Simulation summary

* the gas-phase oxygen transfer WO3 + CO → WO2 + CO2: PW6B95-D3(BJ)//ωB97X-D3(BJ) (remark: the same calculation in ωB97M-V missed its lab check on activation energies; DFT didn't confirm the whole path) H(TS) − ΣH(isolated starting reactants) at 298 K for step 1 of 2 on the singlet path -72.0 kJ/mol
* gaseous SnH2(OMe), name: dihydrido(methoxo)tin: ωB97X-D3(BJ) zero-point vibrational energy (ZPVE) 1.470 eV, minimum harmonic frequency ω_min 102 cm-1, highest harmonic frequency 3102 cm-1